## CuAgSb2 (Pm)
PET-OMat-S (machine-learned potential) results
remark: doubtful
energy of mixing from AgSb and CuSb in the Cmcm structure: 29.73 meV/atom